Calculated properties

KPrCdZnS4 [P3m1] by DFT (r2SCAN) -> density 3.97 g/cc, formation energy with respect to competing phases 61 meV per atom
KScS2 [R-3m] by r2SCAN+rVV10 -> density 2.71 g/cc, formation energy with respect to competing phases -102 meV per atom, cohesion energy 4.88 eV per atom
Hf3Te2 [I4/mmm] by rev-vdW-DF2 -> density 10.71 g/cc, formation energy with respect to competing phases -14 meV per atom, DOS at EF 0.48 per eV per atom
Bi2MgSn [I-42d] by DFT (r2SCAN) -> density 6.16 g/cc, DOS at EF 0.003 per eV per atom
magnesite (MgCO3) [R-3c] by DFT (r2SCAN) -> density 3.02 g/cc, formation energy with respect to competing phases -150 meV per atom, cohesion energy 5.78 eV per atom; vs experiment: density = 3.037 g/cm³ (magnesite, given as specific gravity), cohesive energy = 2707.7 kJ/mol, or 5.6127 eV per atom (298.15 K, atomisation enthalpy at 298 K)
Co2KTe2 [Cmmm] by DFT (r2SCAN) -> density 5.41 g/cc, formation energy with respect to competing phases 86 meV per atom, cohesion energy 3.34 eV per atom
Zn2TeS [Cm] by r2SCAN+rVV10 -> density 5.15 g/cc, formation energy with respect to competing phases 48 meV per atom, cohesion energy 2.94 eV per atom
cesium tungstate (Cs2WO4) [Pnma] by DFT (r2SCAN) -> density 5.19 g/cc, formation energy with respect to competing phases -139 meV per atom, cohesion energy 5.33 eV per atom
Au2PdSe4Si [Ibam] by r2SCAN+rVV10 -> density 7.29 g/cc, cohesion energy 3.75 eV per atom
Be13Cu2Te14 [P222_1] by r2SCAN+rVV10 -> density 5.29 g/cc, formation energy with respect to competing phases 28 meV per atom, cohesion energy 3.63 eV per atom
AlZr7 [Fm-3m] by DFT (r2SCAN) -> density 6.18 g/cc, formation energy with respect to competing phases 103 meV per atom, cohesion energy 5.48 eV per atom, DOS at EF 1.29 per eV per atom
CdSe [Pm-3n] by DFT (r2SCAN) -> density 4.44 g/cc, formation energy with respect to competing phases 106 meV per atom, cohesion energy 2.46 eV per atom; vs experiment: CdSe (P63mc): cohesive energy = 484 kJ/mol (heats of formation); CdSe (cadmoselite, wurtzite type, P63mc): density = 5.66 g/cm³ (X-ray density)
Ca2CuNi2V3O12 [P21/c] by r2SCAN+U -> density 4.02 g/cc, formation energy with respect to competing phases 28 meV per atom
F6GaIn [Pbcn] by DFT (r2SCAN) -> density 4.78 g/cc, cohesion energy 4.15 eV per atom
Fe3Rh2 [R-3m] by DFT (r2SCAN) -> density 9.48 g/cc, formation energy with respect to competing phases 60 meV per atom, cohesion energy 5.13 eV per atom, DOS at EF 0.51 per eV per atom
Sc2CoNi [Fm-3m] by r2SCAN+rVV10 -> density 5.53 g/cc, formation energy with respect to competing phases 12 meV per atom, cohesion energy 4.97 eV per atom, DOS at EF 0.34 per eV per atom
KO2Ta [R3m] by DFT (r2SCAN) -> density 8.31 g/cc, formation energy with respect to competing phases 175 meV per atom, cohesion energy 5.90 eV per atom
CoRhSi4 [I41/amd] by DFT (r2SCAN) -> density 5.56 g/cc, formation energy with respect to competing phases 37 meV per atom, cohesion energy 5.25 eV per atom, DOS at EF 0.30 per eV per atom
Ba4Cu3Si20 [Pm-3n] by DFT (r2SCAN) -> density 3.91 g/cc, formation energy with respect to competing phases -4 meV per atom, DOS at EF 0.36 per eV per atom
FeO6V2 [P2_1/c] by r2SCAN+U -> density 3.36 g/cc, formation energy with respect to competing phases 25 meV per atom
Mg10Ni9O21 [P-3c1] by r2SCAN+U -> density 4.88 g/cc
lead hexaboride (PbB6) [Pm-3m] by DFT (r2SCAN) -> density 6.05 g/cc, formation energy with respect to competing phases 92 meV per atom, cohesion energy 5.62 eV per atom
B8Nb3V [P6/mmm] by DFT (r2SCAN) -> density 6.49 g/cc, formation energy with respect to competing phases 12 meV per atom, cohesion energy 6.87 eV per atom, DOS at EF 0.36 per eV per atom
Mo4O15Y2 [P2_1/c] by DFT (r2SCAN) -> density 3.98 g/cc, formation energy with respect to competing phases -3 meV per atom, cohesion energy 6.10 eV per atom
BiK2Ni2O12V3 [I4_1/acd] by r2SCAN+U -> density 4.89 g/cc, formation energy with respect to competing phases 37 meV per atom
As4Ca4GaLi [P2_1] by DFT (r2SCAN) -> density 3.70 g/cc, formation energy with respect to competing phases -1 meV per atom, cohesion energy 3.64 eV per atom
gold monosulfide (AuS) [I4_1/a] by r2SCAN+rVV10 -> density 9.53 g/cc, formation energy with respect to competing phases 48 meV per atom, cohesion energy 3.49 eV per atom
GeIn2Se4 [P6_3mc] by r2SCAN+rVV10 -> density 5.96 g/cc, formation energy with respect to competing phases 46 meV per atom, cohesion energy 3.40 eV per atom
AsGd2O2 [Cmce] by DFT (r2SCAN) -> density 7.13 g/cc, formation energy with respect to competing phases 46 meV per atom, cohesion energy 6.23 eV per atom
GaKSb4 [Pnma] by r2SCAN+rVV10 -> density 5.08 g/cc, formation energy with respect to competing phases -27 meV per atom, cohesion energy 2.83 eV per atom
AlHgSbTe [Pmm2] by DFT (r2SCAN) -> density 6.11 g/cc, cohesion energy 2.42 eV per atom
SrMgZnN2 [C2/m] by DFT (r2SCAN) -> density 4.45 g/cc, formation energy with respect to competing phases 149 meV per atom, cohesion energy 3.46 eV per atom